| compound | space group | method | effective mass of electrons [mₑ] |
|---|---|---|---|
| CsRbCdFeH6 | P3m1, #156 | optB88-vdW | 1.53 |